Calculated properties

BaTi2SnO6 in Fm-3m
functional: DFT-PBEsol
mass density: 6.059 g cm⁻³
average nearest-neighbor distance: 2.135 Å
unit-cell parameter a: 7.888 Å
average distance from the Ba site to its 12 nearest neighbors: 2.789 Å

LaTiRu2O6 in R3
functional: DFT-PBE
mass density: 6.684 g cm⁻³
average nearest-neighbor distance: 2.049 Å
unit-cell parameter a: 5.338 Å
length of lattice vector c: 14.64 Å
average distance from the Ti site to its 6 nearest neighbors: 2.016 Å